trigonal Rh$_{2}$Au$_{3}$Zn$_{4}$ (#164), (10-10) surface, 3.7 Å film
functional: DFT-r2SCAN
workfunction: 4.64 eV